Computed values

The reaction Si-O + HF → Si-F + H-O of one molecule with one Si-O bond in amorphous CaMgSi2O6 network (at one 1.6 Å bond between the attacked Si (bonded to 4 O) and the leaving O (bonded to 1 Si and 2 Ca, at 94° and 134° to the bond), selected for its low transition state) was studied in transition-state theory on r2SCAN+rVV10 (remark: not checked against measurements; a learned potential made the glass; other bonds change too; the search is unsure in glasses with a metal; includes the molecule's move from another atom, where it may react more easily; rough, as the saddle's unstable mode wasn't resolved; the attacked bond doesn't fully break; no tunnelling or back reaction), where its log10 of the first-order rate constant in s⁻¹ at 400 °C for a molecule adjacent to the bond equals 8.1 and its log10 of the first-order rate constant in s⁻¹ at 900 °C for a molecule adjacent to the bond equals 10.1. near-surface P migration away from the bulk at stepped Ir(211) (absorbed P (up to 2.15 Å deep) to adsorbed, each in its lowest-energy site, 1.4 atoms/nm²) was studied in RPBE + harmonic transition-state theory on rescaled rev-vdW-DF2 geometries and vibrations (remark: not checked against measurements; a host atom moved far off its site; metastable, as a structure with a displaced host atom lies lower; the saddle leads to a state with a displaced host atom), where its log10 of the rate coefficient in 1/s at 200 °C equals 11.5, its log10 of the rate coefficient in 1/s at 300 °C equals 11.7 and its log10 of the rate coefficient in 1/s at 400 °C equals 11.9. inward diffusion of O at the stepped Rh(211) surface (the most weakly bound atom of an adsorbed layer of 9.9 O atoms/nm² (7 per cell), with the others left on the surface, from its most stable site on the surface to that up to 2.15 Å deep) was studied in BEEF-vdW + harmonic transition-state theory on rescaled rev-vdW-DF2 geometries and vibrations (remark: not checked against measurements; rough, as the saddle is mainly a motion of other atoms; the saddle leads to a state with another adatom moved), where its log10 of the rate coefficient in 1/s at 200 °C equals 0.4, its log10 of the rate coefficient in 1/s at 300 °C equals 2.6 and its log10 of the rate coefficient in 1/s at 400 °C equals 4.2. The reaction Nb-O + CH3OH → Nb-OCH3 + H-O of one molecule with one Nb-O bond in amorphous Nb2O5 network (for one representative 2.15 Å Nb–O bond, attacked Nb coordinated by 6 O, leaving O by 3 Nb, at 118° and 131° to the breaking bond) was studied in transition-state theory on r2SCAN+rVV10 (remark: not checked against measurements; a learned potential made the glass; other bonds change too; may be several orders of magnitude too high; the search is unsure in glasses with a metal; includes the molecule's move from another atom, where it may react more easily; the attacked bond doesn't fully break; no tunnelling or back reaction), where its log10 of the first-order rate constant in s⁻¹ at 25 °C for a molecule adjacent to the bond equals -10.9. Within transition-state theory on r2SCAN+rVV10, the reaction Hf-O + H2S → Hf-SH + H-O of one molecule with one Hf-O bond in amorphous HfSiO4 (at one 1.97 Å bond picked for a low product, with the attacked Hf bonded to 6 O, and the leaving O to 2 Hf at an angle of 107° to the bond) (remark: not checked against measurements; a learned potential made the glass; other bonds change too; may be several orders of magnitude too high; the search is unsure in glasses with a metal; includes the molecule's move from another atom, where it may react more easily; the attacked bond doesn't fully break; no tunnelling or back reaction) is found to have a log10 of the first-order rate constant in s⁻¹ at 25 °C for a molecule adjacent to the bond of -1.5. Within RPBE + harmonic transition-state theory on rescaled rev-vdW-DF2 geometries and vibrations, N in-diffusion at Si-terminated NbSi2(10-12) (9.8 nitrogen adatoms per square nanometer (10 per cell), all left on the surface but the most weakly bound, which moves from its best buried site no deeper than 2.15 Å to its best site 2.15 to 4.3 Å deep) (remark: not checked against measurements; the layer reconstructs the surface, and other reconstructions may be lower) is found to have a log10 of the rate coefficient in 1/s at 200 °C of -6.4, a log10 of the rate coefficient in 1/s at 300 °C of -3.0 and a log10 of the rate coefficient in 1/s at 400 °C of -0.6. near-surface H migration away from the bulk at stepped Ru(10-15) (H coverage 9.9 nm⁻² (10 atoms/cell), the most weakly held atom returning from its lowest-energy site at depth ≤2.15 Å to its lowest-energy surface site, the rest remaining adsorbed, no tunneling) was studied in r2SCAN+rVV10 + harmonic transition-state theory on rescaled rev-vdW-DF2 geometries and vibrations (remark: not checked against measurements), where its log10 of the rate coefficient in 1/s at 200 °C equals 8.6, its log10 of the rate coefficient in 1/s at 300 °C equals 9.4 and its log10 of the rate coefficient in 1/s at 400 °C equals 9.9. Within RPBE + harmonic transition-state theory on rescaled rev-vdW-DF2 geometries and vibrations, inward diffusion of H at the Si/Ti-terminated TiSi(210) surface (axes b < c < a, the most weakly bound atom of an adsorbed layer of 10.3 H atoms/nm² (10 per cell), with the others left on the surface, from its most stable site on the surface to that up to 2.15 Å deep, no tunneling) (remark: not checked against measurements; the saddle leads to a state with another adatom moved) is found to have a log10 of the rate coefficient in 1/s at 200 °C of 6.0, a log10 of the rate coefficient in 1/s at 300 °C of 7.3 and a log10 of the rate coefficient in 1/s at 400 °C of 8.1.